DFT results

formula  symmetry  system  theory  remark  substitution energy E<sub>sub</sub> [eV]
ordered Mg<sub>2</sub>Si<sub>0.25</sub>Sn<sub>0.75</sub>  No. 221  In-on-Sn substitution, 1-in-6 replacement  PET-OMat-S+D3(BJ) (machine-learned potential)  -  0.65
Mo<sub>2</sub>SSe<sub>2</sub>Te  -  Sb-on-Se substitution (site 2 of 2) in a sheet, 1-in-12 replacement  hybrid DFT (HSE06)  doubtful: it includes the strain energy of another functional's geometry  2.12
strontium tellurite  No. 14  S-on-O substitution (site 3 of 3), 1-in-24 replacement  DFT (PBEsol)  -  2.39
Y2RhNi3Ga4  C222  Pb substituting for Ga (site 1 of 3), 1 in 12  DFT (r2SCAN)  -  1.25
Ba2Zn2AsSbF2  P4mm  Au substituting for Zn, 1 in 8  PET-OMAD-S (machine-learned potential)  -  0.50
ordered ZnS0.25Se0.25Te0.5  R3m  antimony on the zinc site (SbZn) (next to 3 S and 1 Te), sublattice concentration 1/16  DFT (PBEsol)  -  2.26
PtPdCuSn  No. 119  Au-on-Pt substitution, 1-in-8 replacement  hybrid DFT (HSE06)  -  1.15
ordered InSe<sub>0.125</sub>S<sub>0.875</sub>  No. 6  Cl-on-S substitution (site 4 of 7), 1-in-14 replacement  DFT (PBEsol)  doubtful: it relaxed to a cell whose proportions differ from the given one's by over 8%  0.05
InGaSSe  No. 12  Al-on-Ga substitution, 1-in-6 replacement  PET-OMat-S (machine-learned potential)  doubtful: it includes the strain energy of another functional's geometry  -0.57
Ti<sub>3</sub>Ta<sub>4</sub>SiC<sub>4</sub>  No. 156  Hf-on-Ta substitution (site 1 of 4), 1-in-16 replacement  MACE-MPA-0 (machine-learned potential)  -  -0.01
Cu3Au-type ScIr<sub>3</sub>  -  Nb-on-Sc substitution, 1-in-8 replacement  DFT (PBEsol)  -  -0.32
Mg<sub>4</sub>IrNiIn<sub>2</sub>  No. 187  Ag-on-Mg substitution (next to 3 In, 3 Ir, 4 Mg and 1 Ni), 1-in-16 replacement  SevenNet-l3i5 (machine-learned potential)  -  -0.03